Simulation summary

With r2SCAN+rVV10, we obtain for the reaction PH2(tBu) → PH(tBu)* + H* (PH2(tBu) = (tert-butyl)phosphine) on Si0.5Ge0.5(100)-(2×1), with one Cl on each dimer atom (1.22 nm² cell) (remark: one random arrangement of the alloy) a r(P–Si) for the bond formed, product structure of 2.28 angstrom and a r(H–Ge) for the bond formed, product structure of 1.57 angstrom.